Computed values

LAK ΔSCF on r²SCAN geometries gives a Zn atom (neighbours O at 1.93, 1.96, 2.05 and 2.18 Å; nearest metal Ga at 2.78 Å; 3.12 Å from the defect) at interstitial H (charge +1; as a hydroxyl; nearest metals In at 2.6 Å, In at 2.7 Å, Ga at 3.0 Å, Ga at 3.1 Å and Zn at 3.1 Å) in low-density amorphous structure of InGaZnO₄ at 5.24 grams per cubic centimetre (remark: not checked against measurements; a learned potential made the glass; without the cell's charged background, about 0.2 eV higher per unit of positive charge) a core-level Zn 2p binding-energy shift (relative to its element's mean in the defect-free film) of 0.64 eV.